| Compound | Symmetry | System | Functional | Magnetic moment [μB per atom] |
|---|---|---|---|---|
| Ti₂Ru | P-3m1 | - | HSE06 | 0.48 |
| UCu₂P₂ | P-3m1 | biaxially strained by +0.75% in the (10-10) plane | PBEsol+SOC | 0.35 |
| Ni₄CoSn | C2/m | - | rVV10+SOC | 0.38 |
| WCo₄Au₄ | Cm | - | HSE06 | 0.83 |
| Ni₂CoGaO₆ | R3 | biaxially strained by +3% in the (0001) plane | MS1 | 0.20 |
| CuCo₅ | Cmmm | biaxially strained by +2.25% in the (100) plane | LDA | 1.31 |
| CeCoSb₂ | P4/nmm | spin spiral, turn angle 90° | PBEsol | 0.00 |
| GdCoPbSi₂ | Aem2 | pressure: 2.5 GPa | r2SCAN | 1.39 |
| Nb2MnFeIr2Al2 | P-4m2 | +0.75% biaxial strain in the (001) plane | PBEsol+SOC | 0.11 |
| BaIrSiO₆ | P312 | - | rev-vdW-DF2 | 0.17 |
| Nb₂Co₃Zn₂ | R-3m | spins antiparallel between neighbouring (10-10) planes | HISS | 0.00 |
| AgFeBr₂I₂ | C2 | - | PBEsol | 0.00 |